* amorphous 2:2:1 indium-gallium-zinc oxide, O atom (bonded to 1 In, 1 Ga and 1 Zn at 1.89 to 2.05 Å), defect-free quenched configuration #8: r²SCAN with semicore states (remark: such values missed their lab check; a learned potential made the glass) C_Q (e²qQ/h) of ¹⁷O 4.23 MHz
* amorphous 1:3:6 indium-gallium-zinc oxide, O atom (bonded to 2 In and 1 Zn; to 1 In, 1 Ga and 2 Zn without the defect; 2.03 Å from the defect) at an O vacancy (charge +2; the missing O was bonded to 2 In, 1 Ga and 1 Zn; nearest metals In at 2.0 Å, Zn at 2.2 Å, Ga at 2.3 Å, In at 2.7 Å and Zn at 3.3 Å): HSE06 on r²SCAN geometries (remark: such values missed their lab check; a learned potential made the glass; includes a lasting rearrangement of the glass) C_Q (e²qQ/h) of ¹⁷O 5.54 MHz